With r2SCAN+rVV10, we obtain for a Rh monomer on bare GaAs(110) (remark: it lies within the top layers, so is no ordinary adatom) a distance to the nearest Ga atom (at its lowest site) of 2.48 Å, a height above the clean surface's outermost atom (at its lowest site) of -0.51 Å, a Bader charge (at its lowest site) of -0.24 e and a magnitude of its Hirshfeld spin moment (at its lowest site) of 0.59 μB.